| compound | space group | system | method | calculated energy gap [eV] |
|---|---|---|---|---|
| AlZn7(100) surface | I4/mmm, tetragonal | 5.8 Å film | hybrid DFT (HSE06) | 0.0 |